Simulation summary

In the lab, AgF (Fm-3m) shows a zone-centre TO phonon of 176 cm⁻¹ (low temperature).
Task: estimate the PBE+D3 result for NaCl-type silver fluoride.
Answer: frequency of the q = 0 transverse optical mode 181 cm^-1

Q: What does HSEsol give for delafossite LaCuO2 (space group R-3m) (remark: the highest polar mode's)?
A: The frequency of the q = 0 transverse optical mode is 634 cm^-1.

In the lab, MgO (Fm-3m) shows a zone-centre TO phonon of 396 cm⁻¹ (cubic).
Task: estimate the HSE06+D3 result for MgO (magnesium oxide).
Answer: frequency of the q = 0 transverse optical mode 428 cm^-1

Q: What does GGA-PBE give for tetragonal potassium bifluoride (remark: the highest polar mode's)?
A: The frequency of the q = 0 transverse optical mode is 1419 cm^-1.

Task: estimate the r2SCAN+rVV10 result for SiP2O7 (space group Pa-3) (remark: the highest polar mode's).
Answer: frequency of the q = 0 transverse optical mode 1226 cm^-1

As measured, AlSb (F-43m) has a zone-centre TO phonon of 39.5 meV, or 319 cm⁻¹ (single crystal, 300 K, p-type, infrared reflectivity).
Q: What does revPBE give for AlSb (aluminum antimonide)?
A: The frequency of the q = 0 transverse optical mode is 300 cm^-1.

Q: What does PBE+D3 give for franklinite (zinc ferrite) (remark: the highest polar mode's)?
A: The frequency of the q = 0 transverse optical mode is 480 cm^-1.

In the lab, BAs (F-43m) shows a zone-centre TO phonon of 695 cm⁻¹ (zinc blende, Raman scattering).
Q: What does rev-vdW-DF2 give for cubic BAs (space group F-43m)?
A: The frequency of the q = 0 transverse optical mode is 680 cm^-1.